| Crystal | Space group | Theory | Result |
|---|---|---|---|
| full-Heusler ScCo₂Sn | - | r²SCAN | average Bader charge of Sc 1.46 e; average Bader charge of Co -0.62 e; average Bader charge of Sn -0.22 e |
| tetragonal Pd₄Au₃Bi | I4/mmm | r²SCAN | average Bader charge of Pd -0.04 e; average Bader charge of Au -0.18 e; average Bader charge of Bi 0.72 e |
| orthorhombic Na₂In | C222₁ | r²SCAN | average Bader charge of Na 0.72 e; average Bader charge of In -1.45 e |
| tetragonal BiIn₂Te₄ | I4/m | r2SCAN+rVV10 | average Bader charge of Bi 0.63 e; average Bader charge of In 0.82 e; average Bader charge of Te -0.57 e |
| triclinic V₁₃Mn₂ | P-1 | r²SCAN | average Bader charge of V 0.16 e; average Bader charge of Mn -1.06 e |
| Cr3BO6 | Pnma | r2SCAN+U | average Bader charge of Cr 1.88 e; average Bader charge of B 2.42 e; average Bader charge of O -1.34 e |
| trigonal Ti₇Ga₂ | P-3m1 | r²SCAN | average Bader charge of Ti 0.47 e; average Bader charge of Ga -1.65 e |
| rhombohedral AgPd₂Rh₃Se₈ | R3m | r²SCAN | average Bader charge of Ag 0.33 e; average Bader charge of Pd 0.22 e; average Bader charge of Rh 0.33 e; average Bader charge of Se -0.22 e |
| tetragonal V₅Mo₄Ni | P4/mmm | r²SCAN | average Bader charge of V 0.71 e; average Bader charge of Mo -0.64 e; average Bader charge of Ni -0.97 e |
| Mn3As2 | Cmc21 | r²SCAN | average Bader charge of Mn 0.83 e; average Bader charge of As -1.25 e |
| tetragonal Sc₅CoAu₄ | P4/mmm | r²SCAN | average Bader charge of Sc 1.61 e; average Bader charge of Co -1.46 e; average Bader charge of Au -1.65 e |
| TlLa5Se8 | I-4 | r2SCAN+rVV10 | average Bader charge of Tl 0.50 e; average Bader charge of La 1.83 e; average Bader charge of Se -1.21 e |
| NbPd2 | I4/mmm | r²SCAN | average Bader charge of Nb 1.47 e; average Bader charge of Pd -0.73 e |
| monoclinic Sr₄PdAu₂ | Cm | r²SCAN | average Bader charge of Sr 1.23 e; average Bader charge of Pd -1.71 e; average Bader charge of Au -1.60 e |
| CaMo6Se8 | R-3 | r²SCAN | average Bader charge of Ca 1.55 e; average Bader charge of Mo 0.84 e; average Bader charge of Se -0.83 e |
| orthorhombic Sr₂NiGa₃ | Pmm2 | r²SCAN | average Bader charge of Sr 1.37 e; average Bader charge of Ni -0.79 e; average Bader charge of Ga -0.65 e |
| tetragonal K₃AgF₄ | I4/mmm | r²SCAN | average Bader charge of K 0.87 e; average Bader charge of Ag 0.72 e; average Bader charge of F -0.83 e |
| monoclinic Na₃Ca₂PaTe₆ | C2/m | r2SCAN+rVV10 | average Bader charge of Na 0.85 e; average Bader charge of Ca 1.46 e; average Bader charge of Pa 1.96 e; average Bader charge of Te -1.24 e |
| trigonal Cs₃CaNp₂O₉ | P3m1 | r2SCAN+U | average Bader charge of Cs 0.84 e; average Bader charge of Ca 1.65 e; average Bader charge of Np 2.85 e; average Bader charge of O -1.10 e |
| orthorhombic CsCrI₃ | Pbcn | r2SCAN+U+rVV10 | average Bader charge of Cs 0.84 e; average Bader charge of Cr 1.12 e; average Bader charge of I -0.65 e |
| orthorhombic MgNi₆In₅ | Immm | r²SCAN | average Bader charge of Mg 1.59 e; average Bader charge of Ni -0.49 e; average Bader charge of In 0.27 e |
| monoclinic CaNi₃Si₂ | C2/m | r²SCAN | average Bader charge of Ca 1.38 e; average Bader charge of Ni -0.44 e; average Bader charge of Si -0.03 e |
| monoclinic Cs₂YPaS₄ | P2/m | r2SCAN+rVV10 | average Bader charge of Cs 0.75 e; average Bader charge of Y 1.99 e; average Bader charge of Pa 2.06 e; average Bader charge of S -1.39 e |
| tetragonal Y₃PdCu₂ | P4/mmm | r²SCAN | average Bader charge of Y 1.56 e; average Bader charge of Pd -1.70 e; average Bader charge of Cu -1.49 e |
| hexagonal MgMn₆Sn₆ | P6/mmm | r²SCAN | average Bader charge of Mg 1.55 e; average Bader charge of Mn 0.29 e; average Bader charge of Sn -0.55 e |
| cubic Cs₂NaAsF₆ | Fm-3m | r²SCAN | average Bader charge of Cs 0.92 e; average Bader charge of Na 0.91 e; average Bader charge of As 2.00 e; average Bader charge of F -0.79 e |
| monoclinic LaSiF₇ | P2₁/c | r²SCAN | average Bader charge of La 2.46 e; average Bader charge of Si 3.43 e; average Bader charge of F -0.84 e |
| tetragonal Y₂MgRh₅Ge₂ | P4/mbm | r²SCAN | average Bader charge of Y 1.74 e; average Bader charge of Mg 1.56 e; average Bader charge of Rh -1.04 e; average Bader charge of Ge 0.08 e |
| trigonal PtCuAg | P3m1 | r²SCAN | average Bader charge of Pt -0.30 e; average Bader charge of Cu 0.24 e; average Bader charge of Ag 0.06 e |
| Sr4Ge5Si2 | P2/m | r²SCAN | average Bader charge of Sr 1.35 e; average Bader charge of Ge -0.83 e; average Bader charge of Si -0.62 e |
| PuBrCl2 | Cc | r2SCAN+U | average Bader charge of Pu 2.04 e; average Bader charge of Br -0.64 e; average Bader charge of Cl -0.70 e |
| orthorhombic Ti₂GaAl₃ | Cmmm | r²SCAN | average Bader charge of Ti 0.95 e; average Bader charge of Ga -1.19 e; average Bader charge of Al -0.24 e |